revTPSS run on Hg4 Se5 Zn1(11-20) slab [R3m], 8.7 Å film (remark: doubtful: it includes the strain energy of another functional's geometry) finished: γ_surf = 0.12 J/m^2
PBEsol run on Cd1 Mg2 Se4 Sn1 [P4/mmm] finished: electronic DOS in a window of about ±0.4 eV centered on the Fermi energy = 0.113 states/eV per atom
PBE+D3(BJ) run on Se1 Te1 W1 [Pm] finished: volume = 22.5 Å3/atom
PBEsol run on K1 O3 Rb1 Sn2 [R-3m], neutral vacant Rb site (VRb), under +1% of biaxial strain in the (0001) plane (on the ordered crystal's own axes), 28-atom cell finished: average outward displacement of the defect's nearest neighbors = 0.134 Å, greatest distance moved by any host atom = 0.134 Å